Calculated properties

Task: estimate the r2SCAN result for the Fe<sub>5</sub>Pt<sub>4</sub>Au (111) surface (P4/m).
Answer: surface energy 2.07 J/m²

Task: estimate the r2SCAN result for the Ta<sub>3</sub>WNi<sub>2</sub> (012) surface (Fmm2) (spin-unpolarized).
Answer: surface energy 3.10 J/m²

Q: What does r2SCAN give for the (112) surface of La2Pt (Pnma)?
A: The surface energy is 0.86 J/m².

Task: estimate the r2SCAN result for a (111) slab of tulameenite (FePt<sub>2</sub>Cu).
Answer: surface energy 1.81 J/m²